Computed values

Ni4PtCo4 in I4/mmm, -1.2% uniaxial strain along [100] | SevenNet-l3i5 (machine-learned potential) | strain energy 1.452 meV per atom | uniaxial normal stress (compression negative) -3.443 GPa
Y2S2Te in P-3m1 | PET-OMat-S (machine-learned potential) | lowest zone-center optical phonon frequency (negative if imaginary) 78.31 cm⁻¹
Ta7Ni6 in R-3m | EAM (force field) | cell volume per atom 14 A^3/atom
ZnCuIrMn in F-43m | PBEsol (remark: not the ground state) | ρ_calc 11.98 g/cc | average nearest-neighbour interatomic distance 2.568 angstrom | unit cell dimension a 5.930 angstrom | ⟨dNN⟩ (Mn site, 8-fold coordination) 2.568 angstrom